Calculated properties

C replacing Si at a (111) twin boundary in NiSi (MnP-type), areal solute density 2.63 atoms/nm² by r2SCAN + Landauer transport (remark: this method missed its lab check on pure metals' clean boundaries; the functionals differ widely on the added resistance; may not be converged) → Δγ_GB (specific resistance change from the clean GB) 0.12 fΩ m², resistance-area product 1.67 fΩ m², mean electron reflection probability 50.5 %, G/A (Landauer) 0.3027 ×10¹⁵ S/m²
Pd-for-Ti substitution in amorphous Ti₄₂Si₈N₅₀, mean of the per-site values by r2SCAN (remark: not checked against measurements; a learned potential made the glass) → substitution energy relative to bulk Pd and bulk Ti 2.59 eV
isolated slab with 6 metal-atom layers built from bulk antipolar Pbca Hf₀.₅Zr₀.₅O₂ in the (010) orientation, 2 O replaced (2 F for each) per 51 Å² surface cell per side, layer-by-layer Hf/Zr ordering, indices of the 10.0 × 5.2 × 5.1 Å bulk cell by LDA on r2SCAN+rVV10 geometries (remark: not checked against measurements) → surface energy per unit area (mean of both faces, relative to the crystal and free HF and H2O at 0 K) 0.03 J/m^2, relative energy (references: monoclinic P21/c bulk, free HF and free H₂O, 0 K) 34.2 meV per cation, E(parent bulk) − E(monoclinic P21/c bulk) 26.8 meV per cation, absolute vacuum-level difference between the two surfaces 0.16 eV
amorphous Ga-Zn oxide (Ga:Zn = 1:1), Ga atom (bonded to 5 O; to 4 O without the defect; 2.49 Å from the defect) at interstitial H (charge +1; as a hydroxyl; nearest metals Zn at 2.5 Å, Ga at 2.5 Å, Ga at 2.5 Å, Ga at 2.6 Å and Zn at 2.8 Å) by HSE06 on r2SCAN geometries (remark: such values missed their lab check; a learned potential made the glass; includes a lasting rearrangement of the glass) → ⁷¹Ga quadrupole coupling C_Q (eQV_zz/h) 24.8 MHz
amorphous hydrogenated carbon (a-C:H) containing 36 at.% hydrogen (C₉₆H₅₄ model), reaction C=C + NH3 → C(NH2)-CH of one molecule with one C=C bond, at one 1.35 Å bond picked as typical, with the attacked C bonded to 3 C, and the double bond's other C to 1 H and 2 C at angles of 120° and 124° to the bond, with the molecule beside it, before it reacts by r2SCAN+rVV10 (remark: the glass is a bond-switching model) → distance from the attacked C to the double bond's other C 1.35 Å, C–N distance (attacked atom to the molecule's N) 5.59 Å, distance d(N–H) between the molecule's N and the H being transferred 1.02 Å, distance from the double bond's other C to the transferred H 4.05 Å
Ge₄SSe₃ [P1̄], sodium interstitial, ordered alloy by DD-RSH-CAM → nearest-neighbour distance d_NN of Na (neighbour: S), charge +1 2.51 Å
NH-terminated TiN(111) (1 ML of NH on the sites of the next N layer), C atom (in C9H21O3Ti; bonded to 3 H and C; one of 6 alike) of the adsorbed product of the step N-H* + Ti(OiPr)4 → N-Ti(OiPr)3* + iPrOH, surface concentration Γ = 1.08 nm⁻² by PBEsol ΔSCF on r2SCAN+rVV10 geometries (remark: its lab check passed, but had no case like this; an idealized termination; the product may have lower forms; the hole is probably overscreened in this small cell) → C 1s binding energy (referenced to the Fermi level, calibrated to one measured line) 286.15 eV
In-Ga-O in the amorphous phase (In:Ga at. ratio 2:1), Ga atom (bonded to 4 O; 3.68 Å from the defect) at interstitial H (charge +1; as a hydroxyl; nearest metals In at 2.5 Å, In at 2.7 Å, Ga at 2.7 Å, In at 2.7 Å and In at 2.9 Å) by HSE06 on r2SCAN geometries (remark: such values missed their lab check; a learned potential made the glass) → ⁷¹Ga quadrupole coupling C_Q (eQV_zz/h) 24.6 MHz